| crystal | space group | functional | remark | highest-frequency Γ mode without LO–TO splitting [cm-1] |
|---|---|---|---|---|
| ReYLi2O6 | R3, #146 | r²SCAN | without LO-TO splitting | 863 |